Calculated properties

TM predicts that the Hf-Rh-Au compound Hf₂RhAu₃ [P4mm] has a calculated electronic band gap of 0.0 eV.

SevenNet-l3i5 (machine-learned potential) predicts that an aluminum dopant on a gallium site (Al_Ga) (site 2 of 3) in Y-Ru-Ni-Ga compound Y₂RuNi₃Ga₄ [P-4m2] (1 of 16 replaced) has a substitution energy E_sub of -0.2 eV.

r²SCAN predicts that a tin dopant on a lead site (Sn_Pb) in rocksalt lead monotelluride (1 of 16 replaced) has a calculated largest spacing between adjacent energy levels near the Fermi level of 0.828 eV and a calculated HOMO-LUMO gap of 0.828 eV. In experiments on undoped PbTe (Fm-3m), the band gap is 0.29 eV (bulk).

rev-vdW-DF2 predicts that TlCdSbBr₆(11-20) [P312] (t_film = 14.3 Å) has a CBM depth below vacuum of 3.9 eV.